First-principles data

At the r2SCAN+rVV10 level, the reaction C3H9OSi* + H2 → C3H10OSi + H* at a full inhibitor layer of (dimethylamino)trimethylsilane (bound by SiMe3(NMe2) + H* → SiC3H9* + C2H7N; 2.8 per nm²) on Cu2O(100) with 5.6×10¹⁴ cm⁻² bridging OH (copper native oxide model) (1.43 nm² surface unit cell) shows a length of the new H-Cu bond in the product of 1.57 Å.

At the r2SCAN+rVV10 level, the reaction Cl* + H2 → H* + HCl on Cu(100), with half a layer of Cl in fourfold hollows (c(2×2)) (1.01 nm² surface unit cell) shows a length of the new H-Cu bond in the product of 1.85 Å.